First-principles data

We ran PBEsol ΔSCF on r2SCAN+rVV10 geometries on a surface Zr atom (bonded to 6 O, and to O of the adsorbate; 1.2 Å below the adsorbate-free surface's top heavy atom) beside the adsorbed product of the step (O)2Zr(NEtMe)2* + H2O → (O)2Zr(NEtMe)(OH)* + HNEtMe (earlier: Zr(NEtMe)4 binds at O-H and loses NEtMe as HNEtMe, then the grafted group loses NEtMe as HNEtMe to another O-H) on ZrO$_{2}$(-111) (monoclinic, hydroxylated, bridging OH at 4.5 nm⁻²) (coverage 0.75 per nm²) (remark: its lab check passed, but had no case like this; its calibration, in a metal, may not carry over; the product may have lower forms; less sure for a transition metal in a compound) and found that its Zr 3d5/2 BE (vs. E$_{vac}$ of the adsorbate-free surface, one-point calibration to experiment) is 186.06 eV.